Computed values

Q: What does PW6B95-D3(BJ)//ωB97X-D3(BJ) give for the reactant complex of the gas-phase reaction MoO2Br2 + SiH(OSiH3)3 → MoO2(Si(OSiH3)3)Br + HBr (singlet; second reactant: a molecular model of a hydride; surface modeled: silica) (remark: not checked against measurements)?
A: The enthalpy relative to the separated reactants at 298 K is -34.6 kJ mol⁻¹.

Task: estimate the LDA on r2SCAN+rVV10 geometries result for a free-standing (001) slab of monoclinic (P21/c) Hf₀.₅Zr₀.₅O₂ with 6 cation layers (alternating Hf and Zr planes, +3% biaxial strain, clean surfaces) (remark: not checked against measurements).
Answer: γ_surf (mean of both faces, relative to the equally strained crystal) 1.9 J m-2, E − E_bulk(monoclinic P21/c, unstrained) 669.9 meV per cation, bulk energy change from the unstrained monoclinic (P21/c) phase to the parent crystal at the slab's strain 119.4 meV per cation and magnitude of the vacuum-level step across the film 0.01 eV

Task: estimate the rev-vdW-DF2 result for the N(CH₃)₂ detachment step on Al–Rh-terminated RhAl(110) (Al(N(CH₃)₂)2(acac)* → Al(N(CH₃)₂)(acac)* + N(CH₃)₂*) (acac: acetylacetonate) (remark: this method missed its lab check).
Answer: intrinsic activation energy of the surface step, from the adsorbed reactant 0.35 eV and E_TS relative to the gas-phase reactant -1.94 eV

Task: estimate the HSE result for the carbon–vacancy complex (C_{Si}–Vac_{N}) in β-Si₃N₄ (charge -2, spin 1/2, on the N site with 3 Si at a mean 1.74 Å, about C1 symmetry, nucleus: N with 1 C at 1.47 Å and 2 Si at 1.74 to 1.76 Å, 1.47 Å from the atom with the most spin).
Answer: smallest-magnitude principal value of the ¹⁴N hyperfine tensor 2.50 MHz, ¹⁴N principal hyperfine coupling constant (middle by magnitude) -5.80 MHz, A(¹⁴N) principal value (largest in magnitude) -6.54 MHz and core-polarization contribution to the ¹⁴N isotropic hyperfine coupling constant -2.04 MHz